With DFT-PBEsol, we obtain for Ru-for-Ti substitution at the (113) twin boundary of C54-TiSi2 (1.4 solute atoms nm⁻², cell setting with a shortest and c longest) (remark: not checked against measurements) a segregation energy at the most favourable site relative to the corresponding bulk TiSi2 site, negative if bound of -1.00 eV.